First-principles data

Within HSEsol, zinc-blende InN(110) surface (film 8.9 angstroms in thickness) is found to have a calculated band gap of 1.08 eV. When bulk InN (zincblende, F-43m) is measured, the band gap is 0.61 eV (direct). A neutral niobium antisite on the tantalum site (Nb_Ta) in ordered Ta0.25Nb0.75P [C2, no. 5] (32-atom simulation cell) was studied in DFT-PBEsol, where its mean outward shift of the defect site's first shell of neighbours equals 0.000 Å and its largest shift of a host atom equals 0.004 Å. VNbO4(100) surface [Imm2, no. 44] (film 7.9 angstroms in thickness) was studied in DFT-PBE, where its largest spin moment on one atom equals 1.905 μB. ordered InSe0.5S0.5(100) surface [Pmn21, no. 31] (film 4.1 angstroms in thickness) was studied in PET-OMat-S (machine-learned potential), where its surface energy equals 0.20 J/m2. Within DFT-PBE, a 2D sheet of ordered HfSnTe1.5S0.5Se2 is found to have a mean distance to the nearest neighbour of 2.711 Å, a height between the outermost atoms of 3.427 Å, a lattice constant a of 7.624 Å, a lattice constant b of 13.95 Å, a mean distance from S to its 3 nearest neighbours of 2.600 Å and a mean distance from Te to its 3 nearest neighbours of 2.962 Å. C2Si(11-20) surface [P3m1, no. 156] (film 7.3 angstroms in thickness) was studied in WC (remark: doubtful: it includes the strain energy of another functional's geometry), where its surface energy equals 2.58 J/m2. rock-salt PbSe [Fm-3m] was studied in WC, where its calculated smallest direct gap equals 0.337 eV. Experiment gives it a smallest direct gap of 0.29 eV (rocksalt, 300 K). Within DFT (LDA), Ir5CoAl6(010) surface [Cmmm, no. 65] (film 19.1 angstroms in thickness) is found to have a net magnetic moment of 0.00 μB/atom.